{"compound": "hexagonal HfMoP", "space_group": "P-62m", "method": "DFT (r2SCAN)", "average volume per atom [Å³ per atom]": 16}
{"compound": "rhombohedral NiBr2 (nickel bromide)", "space_group": "R-3m", "system": "at 300 kelvin", "method": "r2SCAN+U+rVV10", "median free path of the heat carriers [nm]": 21, "median group velocity vg of the heat carriers [km s⁻¹]": 2.2, "median τph (heat carriers) [ps]": 8.9}